DFT (LDA) run on wurtzite MgTe(11-20) (space group P6₃mc), film thickness 4.6 Å finished: valence band maximum below the vacuum level = 6.21 eV
DFT (LDA) run on LaSO(110) (space group Cmce), film thickness 5.4 Å finished: valence band maximum below the vacuum level = 3.98 eV